Calculated properties

- H at a (11-22)[1-100] STGB in hcp Ru, solute coverage 1.06 atoms/nm²: RPBE (remark: the same calculation in r2SCAN missed its lab check) energy change on moving the solute from its most stable bulk Ru site to the most stable segregation site (negative if bound) -0.10 eV